Relaxed structures from a DFT study of these cases:
- a 2-atom W cluster on bare Si0.5Ge0.5(100), with buckled dimers (p(2×2))
- a single W adatom on bare Si0.5Ge0.5(100), with buckled dimers (p(2×2))
- a 3-atom W cluster on bare Si0.5Ge0.5(100), with buckled dimers (p(2×2))

They can include metastable forms and reference structures, such as a clean host or a free molecule. Learned potentials proposed many of the starting structures, and made any amorphous part.

A slab (Ge28H16Si28W, net moment 2 μB), relaxed in r2SCAN+rVV10 with the first 32 atoms held:
73
Lattice="11.0667 0 0 0 11.0667 0 0 0 28" pbc="T T F"
H 3.598 0.842 2.015
H 9.121 0.841 2.006
H 4.704 1.916 2.021
H 10.257 1.954 2.036
H 0.807 3.582 2.037
H 6.372 3.599 2.017
H 1.93 4.685 2.029
H 7.483 4.721 2.046
H 9.133 6.326 2.044
H 3.584 6.371 2
H 4.724 7.488 2.036
H 10.237 7.505 2.044
H 0.831 9.102 2.049
H 6.342 9.119 2.042
H 1.928 10.234 2.017
H 7.467 10.225 2.018
Ge 2.767 0 2.959
Ge 8.3 0 2.959
Si 0 2.767 2.959
Ge 5.533 2.767 2.959
Ge 2.767 5.533 2.959
Si 8.3 5.533 2.959
Si 0 8.3 2.959
Si 5.533 8.3 2.959
Si 1.383 1.383 4.343
Ge 6.917 1.383 4.343
Si 4.15 4.15 4.343
Ge 9.683 4.15 4.343
Si 1.383 6.917 4.343
Si 6.917 6.917 4.343
Ge 4.15 9.683 4.343
Ge 9.683 9.683 4.343
Si 2.735 2.798 5.677
Si 0.042 5.533 5.694
Ge 5.548 5.51 5.71
Ge 2.748 8.284 5.744
Si 8.262 8.308 5.693
Si 5.545 11.047 5.724
Ge 0.002 0.041 5.768
Ge 8.325 2.735 5.785
Ge 4.135 1.397 7.019
Ge 9.655 6.898 7.008
Si 1.367 4.145 7.091
Si 6.936 4.153 7.08
Si 1.398 9.7 7.083
Si 9.689 1.379 7.226
Ge 4.175 6.904 7.183
Ge 6.924 9.685 7.177
Ge 5.562 2.749 8.417
Si 8.254 5.556 8.391
Ge 11.025 8.365 8.396
Si 2.79 11.049 8.372
Si 11.014 2.874 8.501
Ge 2.734 5.489 8.57
Si 5.627 8.198 8.591
Ge 8.329 0.003 8.696
Si 1.191 1.252 9.615
Si 4.203 9.673 9.704
Ge 4.295 4.188 9.931
Ge 9.514 4.161 9.933
Si 7.051 6.851 9.931
Ge 1.322 6.968 9.926
Ge 6.959 1.572 10.042
Si 9.667 9.515 9.986
Si 10.255 6.284 10.685
W 2.746 0.056 11.03
Si 5.19 0.296 11.047
Si 6.182 5.027 11.124
Si 0.321 10.68 11.062
Ge 3.31 2.364 11.212
Ge 2.252 8.728 11.355
Ge 8.643 7.888 11.499
Ge 7.898 3.26 11.667

A slab (Ge28H16Si28W), relaxed in PBEsol with the first 32 atoms held:
73
Lattice="11.0667 0 0 0 11.0667 0 0 0 28" pbc="T T F"
H 3.598 0.842 2.015
H 9.121 0.841 2.006
H 4.704 1.916 2.021
H 10.257 1.954 2.036
H 0.807 3.582 2.037
H 6.372 3.599 2.017
H 1.93 4.685 2.029
H 7.483 4.721 2.046
H 9.133 6.326 2.044
H 3.584 6.371 2
H 4.724 7.488 2.036
H 10.237 7.505 2.044
H 0.831 9.102 2.049
H 6.342 9.119 2.042
H 1.928 10.234 2.017
H 7.467 10.225 2.018
Ge 2.767 0 2.959
Ge 8.3 0 2.959
Si 0 2.767 2.959
Ge 5.533 2.767 2.959
Ge 2.767 5.533 2.959
Si 8.3 5.533 2.959
Si 0 8.3 2.959
Si 5.533 8.3 2.959
Si 1.383 1.383 4.343
Ge 6.917 1.383 4.343
Si 4.15 4.15 4.343
Ge 9.683 4.15 4.343
Si 1.383 6.917 4.343
Si 6.917 6.917 4.343
Ge 4.15 9.683 4.343
Ge 9.683 9.683 4.343
Si 2.739 2.795 5.673
Si 0.046 5.532 5.691
Ge 5.551 5.508 5.708
Ge 2.745 8.287 5.745
Si 8.262 8.307 5.694
Si 5.55 11.045 5.722
Ge 0.002 0.043 5.769
Ge 8.326 2.735 5.792
Ge 4.136 1.389 7.018
Ge 9.656 6.894 7.01
Si 1.371 4.141 7.078
Si 6.934 4.157 7.086
Si 1.395 9.703 7.085
Si 9.698 1.384 7.23
Ge 4.186 6.915 7.176
Ge 6.934 9.693 7.18
Ge 5.557 2.753 8.425
Si 8.249 5.559 8.399
Ge 11.027 8.362 8.399
Si 2.795 11.04 8.367
Si 11.014 2.889 8.494
Ge 2.735 5.498 8.546
Si 5.639 8.205 8.591
Ge 8.346 0.006 8.703
Si 1.186 1.244 9.569
Si 4.169 9.63 9.707
Ge 4.299 4.223 9.925
Ge 9.518 4.168 9.931
Si 7.071 6.879 9.933
Ge 1.343 6.971 9.927
Ge 6.991 1.597 10.048
Si 9.67 9.506 9.994
Si 10.247 6.32 10.632
W 2.747 0.069 11.001
Si 5.162 0.346 10.976
Si 6.237 5.006 11.063
Si 0.343 10.654 11.064
Ge 3.298 2.385 11.174
Ge 2.247 8.73 11.379
Ge 8.65 7.898 11.534
Ge 7.918 3.277 11.693

A slab (Ge28H16Si28W), relaxed in rev-vdW-DF2 with the first 32 atoms held:
73
Lattice="11.0667 0 0 0 11.0667 0 0 0 28" pbc="T T F"
H 3.598 0.842 2.015
H 9.121 0.841 2.006
H 4.704 1.916 2.021
H 10.257 1.954 2.036
H 0.807 3.582 2.037
H 6.372 3.599 2.017
H 1.93 4.685 2.029
H 7.483 4.721 2.046
H 9.133 6.326 2.044
H 3.584 6.371 2
H 4.724 7.488 2.036
H 10.237 7.505 2.044
H 0.831 9.102 2.049
H 6.342 9.119 2.042
H 1.928 10.234 2.017
H 7.467 10.225 2.018
Ge 2.767 0 2.959
Ge 8.3 0 2.959
Si 0 2.767 2.959
Ge 5.533 2.767 2.959
Ge 2.767 5.533 2.959
Si 8.3 5.533 2.959
Si 0 8.3 2.959
Si 5.533 8.3 2.959
Si 1.383 1.383 4.343
Ge 6.917 1.383 4.343
Si 4.15 4.15 4.343
Ge 9.683 4.15 4.343
Si 1.383 6.917 4.343
Si 6.917 6.917 4.343
Ge 4.15 9.683 4.343
Ge 9.683 9.683 4.343
Si 2.74 2.795 5.689
Si 0.048 5.536 5.707
Ge 5.553 5.506 5.726
Si 8.263 8.302 5.711
Si 5.546 11.048 5.745
Ge 0.007 0.044 5.795
Ge 8.325 2.738 5.817
Ge 2.742 8.29 5.767
Ge 4.137 1.396 7.068
Si 1.374 4.145 7.101
Si 6.934 4.16 7.129
Ge 9.659 6.895 7.051
Si 1.397 9.701 7.137
Ge 4.188 6.918 7.214
Ge 6.937 9.694 7.211
Si 9.702 1.389 7.268
Si 2.789 11.044 8.44
Ge 5.57 2.755 8.501
Si 11.025 2.895 8.535
Si 8.25 5.558 8.453
Ge 11.029 8.364 8.475
Ge 2.738 5.493 8.6
Si 5.642 8.208 8.645
Ge 8.351 0.011 8.76
Si 1.195 1.279 9.675
Si 4.218 9.673 9.786
Ge 4.309 4.236 10.013
Ge 9.53 4.173 10.001
Si 7.066 6.875 10.002
Ge 1.362 6.972 10.022
Ge 7.008 1.599 10.148
Si 9.685 9.532 10.079
Si 10.269 6.319 10.766
W 2.76 0.076 11.111
Si 5.198 0.325 11.136
Si 6.2 5.067 11.24
Si 0.309 10.743 11.193
Ge 3.256 2.422 11.302
Ge 2.286 8.726 11.519
Ge 8.631 7.926 11.636
Ge 7.942 3.291 11.822

A slab (Ge28H16Si28W2), relaxed in r2SCAN+rVV10 with the first 32 atoms held:
74
Lattice="11.0667 0 0 0 11.0667 0 0 0 28" pbc="T T F"
H 3.598 0.842 2.015
H 9.121 0.841 2.006
H 4.704 1.916 2.021
H 10.257 1.954 2.036
H 0.807 3.582 2.037
H 6.372 3.599 2.017
H 1.93 4.685 2.029
H 7.483 4.721 2.046
H 9.133 6.326 2.044
H 3.584 6.371 2
H 4.724 7.488 2.036
H 10.237 7.505 2.044
H 0.831 9.102 2.049
H 6.342 9.119 2.042
H 1.928 10.234 2.017
H 7.467 10.225 2.018
Ge 2.767 0 2.959
Ge 8.3 0 2.959
Si 0 2.767 2.959
Ge 5.533 2.767 2.959
Ge 2.767 5.533 2.959
Si 8.3 5.533 2.959
Si 0 8.3 2.959
Si 5.533 8.3 2.959
Si 1.383 1.383 4.343
Ge 6.917 1.383 4.343
Si 4.15 4.15 4.343
Ge 9.683 4.15 4.343
Si 1.383 6.917 4.343
Si 6.917 6.917 4.343
Ge 4.15 9.683 4.343
Ge 9.683 9.683 4.343
Si 2.729 2.777 5.665
Si 0.044 5.522 5.701
Ge 5.577 5.495 5.73
Ge 2.74 8.292 5.726
Si 8.278 8.301 5.686
Si 5.525 11.063 5.726
Ge 11.039 0.075 5.758
Ge 8.325 2.749 5.804
Ge 9.655 6.885 7.024
Si 1.379 9.729 7.024
Ge 4.093 1.385 7.051
Si 1.348 4.085 7.073
Ge 4.195 6.926 7.142
Ge 6.931 9.689 7.124
Si 6.962 4.146 7.161
Si 9.698 1.426 7.265
Ge 10.987 8.458 8.328
Ge 2.845 5.366 8.441
Si 2.7 11.022 8.389
Ge 5.519 2.737 8.468
Si 8.333 5.548 8.473
Si 5.648 8.229 8.542
Si 11.06 2.841 8.608
Ge 8.249 0.065 8.657
Ge 1.288 6.752 9.614
Si 4.271 9.734 9.647
Si 1.418 1.468 9.886
Si 7.098 6.953 9.915
Si 9.579 9.635 9.932
Ge 4.102 4.009 10.045
Ge 6.787 1.453 10.12
Ge 9.659 4.296 10.05
Si 6.242 4.895 10.658
W 0.461 8.579 10.988
W 2.477 10.626 10.963
Si 4.863 0.391 11.237
Si 10.582 6.244 11.307
Ge 2.954 8.147 11.299
Si 0.036 11.032 11.281
Ge 7.834 3.291 11.543
Ge 3.129 2.241 11.605
Ge 8.707 7.943 11.558

A slab (Ge28H16Si28W2), relaxed in PBEsol with the first 32 atoms held:
74
Lattice="11.0667 0 0 0 11.0667 0 0 0 28" pbc="T T F"
H 3.598 0.842 2.015
H 9.121 0.841 2.006
H 4.704 1.916 2.021
H 10.257 1.954 2.036
H 0.807 3.582 2.037
H 6.372 3.599 2.017
H 1.93 4.685 2.029
H 7.483 4.721 2.046
H 9.133 6.326 2.044
H 3.584 6.371 2
H 4.724 7.488 2.036
H 10.237 7.505 2.044
H 0.831 9.102 2.049
H 6.342 9.119 2.042
H 1.928 10.234 2.017
H 7.467 10.225 2.018
Ge 2.767 0 2.959
Ge 8.3 0 2.959
Si 0 2.767 2.959
Ge 5.533 2.767 2.959
Ge 2.767 5.533 2.959
Si 8.3 5.533 2.959
Si 0 8.3 2.959
Si 5.533 8.3 2.959
Si 1.383 1.383 4.343
Ge 6.917 1.383 4.343
Si 4.15 4.15 4.343
Ge 9.683 4.15 4.343
Si 1.383 6.917 4.343
Si 6.917 6.917 4.343
Ge 4.15 9.683 4.343
Ge 9.683 9.683 4.343
Si 5.521 0 5.727
Si 2.728 2.777 5.659
Si 0.044 5.523 5.698
Ge 5.582 5.49 5.736
Ge 2.742 8.289 5.728
Si 8.279 8.299 5.684
Ge 11.036 0.08 5.757
Ge 8.323 2.75 5.814
Ge 9.651 6.878 7.025
Si 1.378 9.732 7.015
Ge 4.088 1.39 7.055
Si 1.346 4.083 7.061
Ge 4.199 6.926 7.146
Ge 6.928 9.688 7.119
Si 6.962 4.144 7.186
Si 9.702 1.425 7.271
Ge 10.969 8.478 8.319
Ge 2.856 5.346 8.434
Si 2.69 11.025 8.385
Ge 5.498 2.748 8.496
Si 8.331 5.555 8.495
Si 5.662 8.221 8.544
Si 11.062 2.85 8.602
Ge 8.237 0.07 8.655
Ge 1.285 6.75 9.584
Si 4.279 9.738 9.624
Si 1.416 1.483 9.884
Si 7.118 6.982 9.938
Si 9.561 9.635 9.931
Ge 6.783 1.452 10.134
Ge 4.074 4.008 10.096
Ge 9.673 4.299 10.058
Si 6.253 4.896 10.597
W 2.464 10.627 10.938
W 0.461 8.59 10.961
Si 4.855 0.381 11.234
Ge 2.959 8.146 11.245
Si 10.597 6.252 11.303
Si 0.028 11.036 11.254
Ge 7.831 3.304 11.538
Ge 8.748 7.939 11.597
Ge 3.124 2.195 11.656

A slab (Ge28H16Si28W2), relaxed in rev-vdW-DF2 with the first 32 atoms held:
74
Lattice="11.0667 0 0 0 11.0667 0 0 0 28" pbc="T T F"
H 3.598 0.842 2.015
H 9.121 0.841 2.006
H 4.704 1.916 2.021
H 10.257 1.954 2.036
H 0.807 3.582 2.037
H 6.372 3.599 2.017
H 1.93 4.685 2.029
H 7.483 4.721 2.046
H 9.133 6.326 2.044
H 3.584 6.371 2
H 4.724 7.488 2.036
H 10.237 7.505 2.044
H 0.831 9.102 2.049
H 6.342 9.119 2.042
H 1.928 10.234 2.017
H 7.467 10.225 2.018
Ge 2.767 0 2.959
Ge 8.3 0 2.959
Si 0 2.767 2.959
Ge 5.533 2.767 2.959
Ge 2.767 5.533 2.959
Si 8.3 5.533 2.959
Si 0 8.3 2.959
Si 5.533 8.3 2.959
Si 1.383 1.383 4.343
Ge 6.917 1.383 4.343
Si 4.15 4.15 4.343
Ge 9.683 4.15 4.343
Si 1.383 6.917 4.343
Si 6.917 6.917 4.343
Ge 4.15 9.683 4.343
Ge 9.683 9.683 4.343
Si 2.728 2.777 5.675
Si 0.05 5.522 5.716
Si 8.278 8.294 5.702
Si 5.52 0.001 5.751
Ge 11.043 0.079 5.783
Ge 8.325 2.749 5.841
Ge 5.583 5.489 5.754
Ge 2.732 8.294 5.75
Ge 4.092 1.401 7.101
Si 1.346 4.077 7.091
Ge 9.656 6.875 7.062
Si 1.379 9.733 7.072
Si 6.963 4.148 7.225
Ge 4.198 6.932 7.181
Ge 6.933 9.688 7.155
Si 9.709 1.426 7.314
Ge 10.955 8.488 8.391
Ge 2.854 5.342 8.481
Si 8.339 5.548 8.543
Si 2.697 11.025 8.451
Ge 5.511 2.753 8.573
Si 5.658 8.225 8.598
Ge 8.248 0.07 8.717
Si 0.005 2.846 8.655
Ge 1.28 6.746 9.666
Si 4.288 9.748 9.702
Si 1.415 1.482 9.978
Si 7.103 6.961 9.988
Si 9.555 9.635 10.039
Ge 9.674 4.293 10.139
Ge 6.798 1.449 10.234
Ge 4.056 4.015 10.188
Si 6.233 4.9 10.746
W 2.462 10.612 11.029
W 0.48 8.588 11.058
Si 4.866 0.363 11.361
Si 10.584 6.261 11.429
Ge 2.991 8.123 11.411
Si 0.011 11.049 11.387
Ge 7.855 3.29 11.705
Ge 8.674 7.953 11.714
Ge 3.114 2.21 11.795

A slab (Ge28H16Si28W3), relaxed in r2SCAN+rVV10 with the first 32 atoms held:
75
Lattice="11.0667 0 0 0 11.0667 0 0 0 28" pbc="T T F"
H 3.598 0.842 2.015
H 9.121 0.841 2.006
H 4.704 1.916 2.021
H 10.257 1.954 2.036
H 0.807 3.582 2.037
H 6.372 3.599 2.017
H 1.93 4.685 2.029
H 7.483 4.721 2.046
H 9.133 6.326 2.044
H 3.584 6.371 2
H 4.724 7.488 2.036
H 10.237 7.505 2.044
H 0.831 9.102 2.049
H 6.342 9.119 2.042
H 1.928 10.234 2.017
H 7.467 10.225 2.018
Ge 2.767 0 2.959
Ge 8.3 0 2.959
Si 0 2.767 2.959
Ge 5.533 2.767 2.959
Ge 2.767 5.533 2.959
Si 8.3 5.533 2.959
Si 0 8.3 2.959
Si 5.533 8.3 2.959
Si 1.383 1.383 4.343
Ge 6.917 1.383 4.343
Si 4.15 4.15 4.343
Ge 9.683 4.15 4.343
Si 1.383 6.917 4.343
Si 6.917 6.917 4.343
Ge 4.15 9.683 4.343
Ge 9.683 9.683 4.343
Si 2.73 2.82 5.637
Ge 11.024 0.062 5.749
Si 0.044 5.533 5.716
Ge 2.762 8.25 5.728
Si 8.257 8.296 5.73
Si 5.537 11.064 5.684
Ge 8.35 2.721 5.807
Ge 5.565 5.516 5.766
Ge 4.102 1.391 6.943
Si 1.404 9.728 6.974
Si 1.384 4.129 7.067
Si 6.955 4.101 7.134
Ge 9.654 6.876 7.101
Ge 6.862 9.707 7.135
Ge 4.153 6.914 7.227
Si 9.701 1.365 7.27
Si 2.74 0.02 8.289
Ge 5.481 2.716 8.405
Si 0.033 2.825 8.477
Ge 2.734 5.467 8.598
Si 5.457 8.391 8.581
Ge 8.221 0 8.661
Ge 0.232 8.561 8.66
Si 8.056 4.987 9.017
W 9.55 6.874 9.603
Si 1.502 1.398 9.712
Si 3.979 9.779 9.826
Si 6.93 7.104 9.855
Ge 4.179 4.056 9.976
Si 9.51 9.551 10.04
Ge 6.972 1.576 10.105
Ge 1.096 6.633 10.098
W 10.298 4.455 10.243
Si 4.782 0.781 10.622
Si 6.253 5.05 10.779
Ge 1.855 8.944 10.776
Si 0.155 10.93 10.924
W 8.251 3.589 11.226
Ge 3.069 2.303 11.428
Ge 8.165 8.103 11.705
Ge 9.935 1.891 11.836
Si 8.993 5.803 12.055
Ge 10.719 4.245 12.822

A slab (Ge28H16Si28W3), relaxed in PBEsol with the first 32 atoms held:
75
Lattice="11.0667 0 0 0 11.0667 0 0 0 28" pbc="T T F"
H 3.598 0.842 2.015
H 9.121 0.841 2.006
H 4.704 1.916 2.021
H 10.257 1.954 2.036
H 0.807 3.582 2.037
H 6.372 3.599 2.017
H 1.93 4.685 2.029
H 7.483 4.721 2.046
H 9.133 6.326 2.044
H 3.584 6.371 2
H 4.724 7.488 2.036
H 10.237 7.505 2.044
H 0.831 9.102 2.049
H 6.342 9.119 2.042
H 1.928 10.234 2.017
H 7.467 10.225 2.018
Ge 2.767 0 2.959
Ge 8.3 0 2.959
Si 0 2.767 2.959
Ge 5.533 2.767 2.959
Ge 2.767 5.533 2.959
Si 8.3 5.533 2.959
Si 0 8.3 2.959
Si 5.533 8.3 2.959
Si 1.383 1.383 4.343
Ge 6.917 1.383 4.343
Si 4.15 4.15 4.343
Ge 9.683 4.15 4.343
Si 1.383 6.917 4.343
Si 6.917 6.917 4.343
Ge 4.15 9.683 4.343
Ge 9.683 9.683 4.343
Si 2.725 2.825 5.635
Si 5.535 0.001 5.684
Si 0.041 5.534 5.721
Ge 2.767 8.243 5.729
Si 8.259 8.293 5.723
Ge 11.023 0.065 5.75
Ge 8.357 2.715 5.809
Ge 5.565 5.515 5.766
Ge 4.107 1.407 6.946
Si 1.413 9.732 6.966
Si 1.376 4.122 7.072
Si 6.971 4.113 7.132
Ge 9.649 6.88 7.11
Ge 6.864 9.703 7.123
Ge 4.149 6.904 7.238
Si 9.7 1.353 7.279
Si 2.755 0.015 8.286
Ge 5.499 2.728 8.419
Si 0.023 2.817 8.484
Ge 2.728 5.45 8.615
Si 5.463 8.39 8.569
Ge 0.274 8.581 8.688
Ge 8.213 11.062 8.661
Si 8.1 4.993 9.004
W 9.567 6.913 9.608
Si 1.514 1.394 9.714
Si 6.97 7.113 9.822
Si 3.995 9.775 9.819
Ge 4.173 4.046 10.005
Si 9.485 9.531 10.036
Ge 6.996 1.576 10.116
Ge 1.066 6.584 10.124
W 10.295 4.451 10.226
Si 4.774 0.807 10.575
Si 6.282 5.049 10.749
Ge 1.871 8.924 10.763
Si 0.183 10.882 10.889
W 8.257 3.573 11.204
Ge 3.055 2.29 11.456
Ge 8.137 8.116 11.726
Ge 10.008 1.897 11.752
Si 8.943 5.81 12.002
Ge 10.67 4.224 12.819

A slab (Ge28H16Si28W3), relaxed in rev-vdW-DF2 with the first 32 atoms held:
75
Lattice="11.0667 0 0 0 11.0667 0 0 0 28" pbc="T T F"
H 3.598 0.842 2.015
H 9.121 0.841 2.006
H 4.704 1.916 2.021
H 10.257 1.954 2.036
H 0.807 3.582 2.037
H 6.372 3.599 2.017
H 1.93 4.685 2.029
H 7.483 4.721 2.046
H 9.133 6.326 2.044
H 3.584 6.371 2
H 4.724 7.488 2.036
H 10.237 7.505 2.044
H 0.831 9.102 2.049
H 6.342 9.119 2.042
H 1.928 10.234 2.017
H 7.467 10.225 2.018
Ge 2.767 0 2.959
Ge 8.3 0 2.959
Si 0 2.767 2.959
Ge 5.533 2.767 2.959
Ge 2.767 5.533 2.959
Si 8.3 5.533 2.959
Si 0 8.3 2.959
Si 5.533 8.3 2.959
Si 1.383 1.383 4.343
Ge 6.917 1.383 4.343
Si 4.15 4.15 4.343
Ge 9.683 4.15 4.343
Si 1.383 6.917 4.343
Si 6.917 6.917 4.343
Ge 4.15 9.683 4.343
Ge 9.683 9.683 4.343
Si 2.727 2.821 5.648
Si 0.047 5.534 5.733
Si 8.261 8.286 5.746
Si 5.536 11.063 5.705
Ge 11.026 0.065 5.778
Ge 8.353 2.719 5.838
Ge 5.571 5.51 5.789
Ge 2.76 8.25 5.753
Ge 4.094 1.389 6.981
Si 1.401 9.724 7.026
Si 1.378 4.121 7.091
Ge 9.648 6.861 7.149
Si 6.955 4.096 7.192
Ge 6.865 9.702 7.166
Si 9.706 1.365 7.319
Ge 4.156 6.913 7.272
Si 2.731 0.023 8.355
Ge 5.473 2.706 8.485
Si 0.022 2.838 8.527
Si 5.459 8.398 8.637
Ge 2.733 5.451 8.65
Ge 8.228 11.064 8.719
Ge 0.27 8.544 8.757
Si 8.053 4.972 9.091
W 9.544 6.866 9.664
Si 1.495 1.414 9.791
Si 6.93 7.111 9.93
Si 3.991 9.791 9.894
Ge 4.165 4.052 10.085
Si 9.515 9.55 10.121
Ge 7.009 1.584 10.217
Ge 1.085 6.566 10.226
W 10.338 4.458 10.329
Si 4.794 0.789 10.731
Si 6.251 5.061 10.895
Ge 1.874 8.93 10.909
Si 0.169 10.928 11.021
W 8.28 3.618 11.327
Ge 3.032 2.305 11.58
Ge 8.145 8.149 11.812
Ge 9.963 1.894 11.943
Si 9.04 5.841 12.154
Ge 10.866 4.287 12.918
